Computed values

HSE06-D3(BJ)//r²SCAN+rVV10 with a CCSD(T) cluster correction gives the reaction SbH3(g) → SbH2* + H* (dissociative adsorption) at the two atoms of one dimer (bare Si and bare Si) on Si(001)-(2×1):H surface, apart from the reacting sites (2.36 nm² cell) (remark: not checked against measurements) a pre-reaction adsorption energy, negative when bound of -0.79 eV and an E_rxn (product vs. separated reactants) of -2.83 eV.
HSE06-D3(BJ)//r²SCAN+rVV10 with a CCSD(T) cluster correction gives the etch step (*O)3SiBr + H2O(g) → (*O)2SiBr(OH) + *OH (H2O breaking the Si-O back bond) on α-cristobalite SiO2(101) with 4.9 single silanols per nm² (1.63 nm² cell) (remark: not checked against measurements) an initial-state adsorption energy E_ad (negative for binding) of -0.60 eV and an energy of reaction (infinitely separated reactants to product) of 1.12 eV.